First-principles data

ordered Mg2Hf0.5Ti0.5O4 (space group C2/m), neutral H_i center, 28-atom supercell by GGA-PBE (remark: doubtful) -> calculated widest band gap in the vicinity of the Fermi level 3.162 eV
CaCN2 (space group R-3m) by LAK -> calculated widest band gap in the vicinity of the Fermi level 3.766 eV, calculated E_LUMO − E_HOMO 3.766 eV
ordered Ge0.25Si0.75O2 (space group C2), neutral Ge_Si center (site 2 of 2), 24-atom supercell by RPBE -> calculated widest band gap in the vicinity of the Fermi level 4.787 eV, calculated E_LUMO − E_HOMO 4.787 eV
ordered Ge1.5Si1.5N4 (space group P-6) by mBJ -> calculated widest band gap in the vicinity of the Fermi level 4.427 eV, calculated E_LUMO − E_HOMO 4.427 eV
zinc-blende AlAs by r²SCAN -> calculated widest band gap in the vicinity of the Fermi level 1.816 eV, calculated E_LUMO − E_HOMO 1.816 eV; vs experiment: band gap 2.16 eV (298 K)
WSe2, neutral V_W center in a sheet, 36-atom supercell by DFT-LDA (remark: doubtful: the moment doesn't fit the electron count, so bands are partly filled on this k-mesh) -> calculated widest band gap in the vicinity of the Fermi level 0.800 eV, calculated E_LUMO − E_HOMO 0.000 eV
Sc2GaN3 (space group P-3m1), neutral O interstitial, 24-atom cell by RPBE -> calculated widest band gap in the vicinity of the Fermi level 1.227 eV, calculated E_LUMO − E_HOMO 1.227 eV
BeBr2 (space group Ibam), B substituting for Be, 25% B by HSE06@PBE (remark: doubtful: the cells may differ in a second way, such as a distortion that only some of them made, so their differences needn't come from the stated change) -> calculated widest band gap in the vicinity of the Fermi level 2.623 eV, calculated E_LUMO − E_HOMO 1.411 eV